First-principles data

[ωB97M-V//r2SCAN+rVV10] octafluorocyclobutane adsorbed on bare monoclinic HfO2(001), undissociated, 0.95 molecules/nm² (remark: not checked against measurements; the surface is metastable, as it has a lower form; a bond of the surface opens): adsorption energy, defined as E(adsorbate/surface) − E(surface) − E(free adsorbate) = -0.78 eV
[PBEsol on rescaled r2SCAN geometries] RuSi (Pm-3m), free-standing 0.96 nm diameter [110] nanowire, 24 atoms per repeat, as Ru12Si12, 300 K, current along the wire (remark: not checked against measurements): ballistic conductance G with a rigid -0.2 eV shift of the Fermi level = 7.22 G₀, ballistic conductance G with a rigid -0.1 eV shift of the Fermi level = 7.08 G₀, ballistic conductance G with a rigid +0.1 eV shift of the Fermi level = 6.48 G₀, ballistic conductance G with a rigid +0.2 eV shift of the Fermi level = 5.90 G₀
[r2SCAN meta-GGA] amorphous In-Ga-Zn oxide (In:Ga:Zn = 3:2:1), O atom (bonded to 2 In and 1 Ga; 3.23 Å from the defect) at interstitial H (charge +1; as a hydroxyl; nearest metals In at 2.5 Å, Zn at 2.5 Å, Zn at 2.8 Å, In at 2.9 Å and In at 3.0 Å) (remark: such values missed their lab check; a learned potential made the glass): electric quadrupole coupling constant C_Q of the O-17 nucleus = 4.64 MHz, electric field gradient asymmetry parameter = 0.40
[HSE06 on r2SCAN geometries] amorphous indium gallium oxide with an atomic In:Ga ratio of 1:5, Ga atom (bonded to 5 O; 3.84 Å from the defect) at interstitial H (charge -1; as H on metal; nearest metals Ga at 1.5 Å, Ga at 2.3 Å, Ga at 2.9 Å, Ga at 3.3 Å and In at 3.4 Å) (remark: such values missed their lab check; a learned potential made the glass; usually not the lowest form at this charge): quadrupole interaction constant C_Q of the ⁷¹Ga nucleus = 17.6 MHz
[r2SCAN-D4//ωB97X-D3(BJ)] gas-phase dissociative electron attachment e⁻ + AsMe2(SiMe3) → AsMe2⁻ + SiMe3 (remark: not checked against measurements): thermochemical threshold E_th(0 K) = 2.08 eV
[r2SCAN meta-GGA] amorphous gallium zinc oxide with an atomic Ga:Zn ratio of 2:1, Zn atom (with a share of the trapped electrons; neighbours O at 2.01, 2.01 and 2.23 Å; nearest metal Ga at 2.49 Å; 1.6 Å from the defect) at an O vacancy (charge 0; the missing O was bonded to 2 Ga and 1 Zn; nearest metals Zn at 1.6 Å, Ga at 1.7 Å, Ga at 2.4 Å, Ga at 3.1 Å and Ga at 3.2 Å) (remark: such values missed their lab check; a learned potential made the glass): ⁶⁷Zn quadrupole coupling constant (C_Q) = 24.6 MHz, electric field gradient asymmetry parameter = 0.24
[RPBE//r2SCAN+rVV10] β-ZrF4(100) with one additional formula unit of ZrF4, reaction Zr(tfac)* + F* + Htfac(g) → Zr(tfac)2* + HF(g) (tfac = trifluoroacetylacetonate) at the added Zr atom (originally bonded to 6 F), 1.54 nm² supercell (remark: not checked against measurements): energy change on ligand uptake = 0.41 eV
[r2SCAN meta-GGA] non-crystalline In2O3, In atom (bonded to 6 O; 3.96 Å from the defect) at interstitial H (charge +1; as a hydroxyl; nearest metals In at 2.6 Å, In at 2.7 Å, In at 3.1 Å, In at 3.3 Å and In at 3.4 Å) (remark: not checked against measurements; a learned potential made the glass; includes a lasting rearrangement of the glass; without the cell's charged background, about 0.2 eV higher per unit of positive charge; with the core hole its sign may differ): initial-state chemical shift of the In 1s binding energy from its mean in the defect-free film = -0.08 eV, defect-induced initial-state shift in the In 1s binding energy of the same atom = -0.10 eV
[rev-vdW-DF2//r2SCAN+rVV10] amorphous Si2N2O surface with 1.7 NH2/nm², 3.4 OH/nm² and 3.4 NH/nm², etch step (*N)(*O)2Si(NH2) + HF(g) → (*N)(*O)2SiF + NH3(g) (HF replacing NH2, with a neighbouring group of the surface as the proton's relay), cleavage of the 1.71 Å bond of the Si initially coordinated by O at 1.63 and 1.64 Å and N at 1.71 and 1.72 Å, cell area 1.18 nm² (remark: r2SCAN+rVV10 missed its lab check on barriers; its edge-sharing tetrahedra may be unusually reactive; one patch of a glass that a learned potential made; one site of one small amorphous model; the surface is metastable, as it has a lower form): E_a (from the adsorbed state) = 0.72 eV, E_TS (relative to separated reactants) = -0.22 eV, reverse barrier height (from an intermediate state) = 0.95 eV
[LAK on r2SCAN geometries] amorphous In-Ga-Zn oxide (In:Ga:Zn = 5:1:6), O atom (neighbours Zn at 2.00 Å (which has 4 O), Zn at 2.06 Å (5 O), Zn at 2.06 Å (4 O), In at 2.14 Å (5 O); 3.92 Å from the defect) at an O vacancy holding one H (charge +1; as H on metal; the missing O was bonded to 1 In and 2 Zn; nearest metals Zn at 1.9 Å, Zn at 2.0 Å, In at 2.3 Å, Zn at 2.8 Å and Zn at 3.1 Å) (remark: such values missed their lab check; a learned potential made the glass; includes a lasting rearrangement of the glass): electric quadrupole coupling constant C_Q of the O-17 nucleus = 3.49 MHz, electric field gradient asymmetry parameter = 0.78
[binary-encounter-Bethe (BEB) theory on G0W0 levels//ωB97X-D3(BJ)] gaseous RhCp(NH3), name: ammine(cyclopentadienyl)rhodium (remark: not checked against measurements): peak electron-impact TICS = 26.0 Å², incident electron energy at maximum ionization cross section = 68 eV
[r2SCAN on HSE06 geometries] α-Al2O3, C-Ga pair (CO–GaAl), charge +1, spin 1/2, about C1 symmetry, nucleus: O with 4 Al at 1.83 to 1.99 Å, 2.74 Å from the atom with the most spin (remark: this charge is never the stable one; in a test radical the isotropic part was over 25% off the all-electron value): ¹⁷O isotropic hyperfine coupling constant = -10.2 MHz, A_dip(¹⁷O) (A∥ = A_iso + 2A_dip) = -4.38 MHz